Simulation summary

| formula | space group | method | remark | formation energy [eV per atom] |
|---|---|---|---|---|
| BaMg3O4 | Pm-3m, cubic | LDA | - | -2.4 |
| FeTi3 | Immm, orthorhombic | optB88-vdW | - | -0.2 |
| Zn2GeO4 | I-42m | PBEsol | - | -1.6 |
| Ge3Si3Sn4 | R3m, rhombohedral | r2SCAN | - | 0.1 |
| ZrTaMo2Ge2 | P4mm | WC | doubtful: it includes the strain energy of another functional's geometry | -0.4 |
| Sr4Zn | Pm-3m, cubic | HSE06 | - | 0.0 |
| Ge5SiSn6 | Cm, monoclinic | SCAN+rVV10 | doubtful: it includes the strain energy of another functional's geometry | 0.1 |
| GaMg2Ru | P63/mmc, hexagonal | vdW-DF2 | - | -0.2 |